Ga dangling bond (backed by two As and one O) with added SH near the interface of Al2O3 on cation-terminated In0.5Ga0.5As(001), 0.4 Å beneath interface 1 in In$_{0.5}$Ga$_{0.5}$As, upper cation-terminated (001) In$_{0.5}$Ga$_{0.5}$As–Al$_{2}$O$_{3}$ interface by DFT (r2SCAN) (remark: one site in one model; this method missed its lab check) -> S–H interatomic distance, q = 0 1.344 Å, harmonic wavenumber of the S-H stretching vibration for charge state 0 2663 1/cm, anharmonic S–H stretch-mode frequency at charge state 0 2565 1/cm, harmonic S-D stretch wavenumber at charge state 0 1912 1/cm, anharmonic stretch wavenumber of the S-D bond, charge 0 1862 1/cm